Compound, Space group, System, Method, Remark, Result
t-phase Hf0.5Zr0.5O2 (space group P42/nmc), -, "epitaxially strained to the (111) plane of the polar phase at -2% biaxial strain, in its own lowest-energy orientation, single Hf16Zr16O64 SQS", DFT-r2SCAN, "not checked against measurements; the tetragonal cell is distorted, and is tetragonal only on average", "pseudocubic lattice parameter, shortest axis 5.127 angstrom; pseudocubic lattice parameter bpc, with apc ≤ bpc ≤ cpc 5.130 angstrom; length of the longest pseudocubic cell edge 5.292 angstrom"
monoclinic HfO2, P21/c, "Al on Hf's site next to N on O's site, charge +3, spin 1/2, on the O site with 3 Hf at a mean 2.08 Å, about C1 symmetry, nucleus: Hf with 6 O at 2.00 to 2.24 Å and 1 N at 2.84 Å, 2.84 Å from the atom with the most spin", DD-PBE0 on HSE06 geometries, -, atomic spin population (Voronoi partitioning) 0.012 electrons
gaseous GeF2Br2, -, name: dibromodifluorogermane, ωB97M-V//ωB97X-D3(BJ), -, E(cation//cation) − E(cation//neutral) -0.52 eV; change in anion energy upon geometry optimization from the neutral structure -1.40 eV
"ZrO2:Bi (Pca2₁, 6.25% cation-site substitution, 1.56% of O sites vacant for charge balance)", -, "fully relaxed, single Zr30Bi2O63 SQS", DFT-PBEsol, not checked against measurements, unit-cell dimension a 5.289 angstrom; lattice parameter b 5.067 angstrom; c-axis lattice parameter 5.104 angstrom
single V atom on freestanding pristine monolayer 1H-MoSe2, -, "as adsorbed, periodic sheet model with 81 atoms", r2SCAN+rVV10, -, HOMO energy referenced to vacuum at the atom-bearing face -4.30 eV; E_LUMO vs. vacuum level on the side with the atom -3.69 eV
am-InGaZnO4, -, "O atom (bonded to 1 In and 2 Ga; to 1 In, 2 Ga and 1 Zn without the defect; 2.53 Å from the defect) at an O vacancy holding one H (charge +1; as H on metal; the missing O was bonded to 1 In, 1 Ga and 1 Zn; nearest metals Zn at 1.9 Å, Ga at 2.0 Å, In at 2.2 Å, Ga at 2.6 Å and Ga at 2.9 Å)", LAK on r2SCAN geometries, such values missed their lab check; a learned potential made the glass, electric quadrupole coupling constant C_Q of the O-17 nucleus 4.66 MHz
beta-Si3N4, No. 176, "Ta-for-Si substitution, M_tot = 1 μ_B at q = 0, M_tot = 0 μ_B at q = -1", DD-r2SCAN, the spin is unsure; a lower electronic state was found; such values missed their lab check, "reorganization energy in charge state 0, from the optimized geometry of charge state -1 1.29 eV; electron–phonon coupling strength (Huang–Rhys factor) in charge state 0, from the geometry of charge state -1 29; effective phonon frequency ħΩ for charge state 0 in the 0/-1 configuration coordinate diagram 39 meV; reorganization energy in charge state -1, from the optimized geometry of charge state 0 1.02 eV; electron–phonon coupling strength (Huang–Rhys factor) in charge state -1, from the geometry of charge state 0 24; effective phonon frequency ħΩ for charge state -1 in the 0/-1 configuration coordinate diagram 37 meV"
"MoO2Br2 + BCl3 → MoO(BCl2O)Br2Cl (addition, gas phase)", -, -, CCSD(T)//ωB97X-D3(BJ), not checked against measurements, 298 K reaction enthalpy -27.4 kJ mol⁻¹
Ti(CH3CH(CH3)O)3(NH) adsorbed on N/Ti-terminated TiN(100), -, -, rev-vdW-DF2, this method missed its lab check, "formation energy referenced to solid Ti and gas-phase CH4, H2O, NH3 and H2 -0.47 eV"
SiO2 on Si(001) under 1.5% biaxial compression, -, Si atom (bonded to 4 Si at 2.35 to 2.43 Å; 0.5 Å into the Si from the interface) in a stack, DFT-HSE06, one small model of the interface, IAO partial charge on Si in the ground state -0.19 e
interstitial H in amorphous In-Ga-Zn oxide (In:Ga:Zn = 1:1:4), -, "24 sampled sites that can trap electrons, Fermi level at the conduction band minimum", DD-PBE0, a learned potential made the glass, "sites stable in the +1 charge state, as a share of all sites 88 %; sites stable in the -1 charge state, as a share of all sites 12 %"
tetragonal SrNi2As2, No. 139, cell and coordinates from the r²SCAN meta-GGA, DFT-PBEsol, -, Sharvin conductance per unit area through the (001) plane 0.434 ×10¹⁵ S/m²; Sharvin conductance per unit area through the (100) plane 0.718 ×10¹⁵ S/m²; Sharvin conductance per unit area through the (110) plane 0.713 ×10¹⁵ S/m²; Sharvin conductance per unit area through the (101) plane 0.695 ×10¹⁵ S/m²; Sharvin conductance per unit area through the (111) plane 0.701 ×10¹⁵ S/m²